Within DFT-LDA, monoclinic Ga2S3 in Cc, #9 is found to have a heat of formation of -0.76 eV atom⁻¹. Experimentally, it has a formation enthalpy of -122.8 kcal/mol (298 K). a hexagonal GdPdAl(10-10) slab (d_slab = 12.4 Å) was studied in DFT (r2SCAN), where its near-Fermi-level density of states (DOS, window half-width ≈ 0.2 eV) equals 0.662 states/eV per atom, its degree of spin polarisation around E_F equals 15.62 % and its largest local spin magnetic moment μ_spin equals 6.930 Bohr magnetons. Zr substituting for Hf (site 2 of 3) in Hf3Ta2NbC6 in P3m1 (1 in 9) was studied in hybrid DFT (HSE06), where its ΔE_sub equals 0.10 eV. Within r2SCAN+D3(BJ), Br substituting for Te (next to 3 Ti) in ZrTiSe2Te2 in P3m1 (1 in 8) is found to have a near-Fermi-level density of states (DOS, window half-width ≈ 0.4 eV) of 0.503 states/eV per atom. a Ta2Pt4Ni3(001) slab in C2/m, #12 (d_slab = 15.1 Å) was studied in hybrid DFT (HSE06), where its vacuum work function equals 4.68 eV. Within r2SCAN+SOC, a Si_Sb center (site 2 of 3) in Y6Sb5Se in C2/m, #12 (1 of 15 replaced) is found to have a near-Fermi-level density of states (DOS, window half-width ≈ 0.4 eV) of 0.174 states/eV per atom. Within SevenNet-l3i5 (machine-learned potential), Cs4CaF5 in I4/m, #87 is found to have an average volume per atom of 29.7 Å^3/atom. a CsRbCaCl4(100) slab in I4mm, #107 (d_slab = 13.3 Å) was studied in GAM, where its EA equals 1.48 eV. A freestanding sheet of ReTe2 in P-1, #2 (thickness 1 layer) was studied in HSE06+D3, where its average nearest-neighbor distance equals 2.633 angstrom, its distance between the outermost atomic planes equals 4.108 angstrom, its cell length a equals 6.962 angstrom and its unit cell dimension b equals 7.098 angstrom. Within rVV10, a neutral O vacancy (site 1 of 4) in RuPb3O6 in Cmc21 (40-atom cell) is found to have a largest local spin magnetic moment μ_spin of 0.976 Bohr magnetons. a CdHg3Te4(11-20) slab in R3m, #160 (d_slab = 6.9 Å) was studied in HISS, where its theoretical energy band gap equals 1.79 eV. Within SG4, Y substituting for Sr in SrPdIn4 in P21/m (1 in 4) is found to have a near-Fermi-level density of states (DOS, window half-width ≈ 0.4 eV) of 0.376 states/eV per atom. The (100) surface of FrLiZnPo2 in I-4m2 (6.8 Å film) was studied in r2SCAN+D3(BJ)-ATM, where its EA equals 2.97 eV. Within r2SCAN+rVV10, a Ba2Sr3Pd(100) slab in Immm, #71 (d_slab = 8.8 Å) is found to have a near-Fermi-level density of states (DOS, window half-width ≈ 0.2 eV) of 0.959 states/eV per atom. a PtNi3Al6(11-20) slab in P3m1, #156 (d_slab = 8.1 Å) was studied in hybrid DFT (HSE06) (remark: doubtful: it includes the strain energy of another functional's geometry), where its specific surface energy equals 1.76 J m-2. An Ir_In center in blue gold (AuIn2) (1 of 16 replaced) was studied in DFT (r2SCAN) (remark: doubtful), where its ΔE_sub equals 2.05 eV.